Simulation summary

compound & symmetry & system & theory & result \\
\hline
AlBN$_2$ & R3m & +1.6% uniaxial strain along [0001] & DFT (r2SCAN) & mean transverse normal strain -0.235 % \\
Y$_3$CuAl$_3$Sn$_2$ & P-62m & - & DFT (PBEsol) & mean atomic volume 21.3 Å^3/atom \\
Hf$_2$ZrSSe$_5$ & Cm & - & r²SCAN+D3(BJ) & mean atomic volume 24.9 Å^3/atom \\
PdTe$_5$ & P2/m & - & DFT (LDA) & electronic density of states near the Fermi level (within about 0.4 eV) 0.461 states/eV per atom \\